First-principles data

Q: What does r2SCAN+rVV10 give for FE Hf0.5Zr0.5O2(111) (Pca2_1) between (111)-oriented iridium plates with no voltage across them (6 cation planes thick, ordered alloy, fcc Ir strained to fit the film, abrupt single-domain model, polarization counted from cubic fluorite, with 1/2 F added for each outermost cation at its top interface, polarized toward the top interface, at the interface that the polarization points away from) (remark: not checked against measurements)?
A: The surface density of contacts between the film's Zr and the electrode's Ir is 13.3 per nm², the length of the shortest contact between zirconium in the film and iridium in the electrode is 3.06 angstrom and the mean contact distance between the film's zirconium and the electrode's iridium atoms is 3.41 angstrom.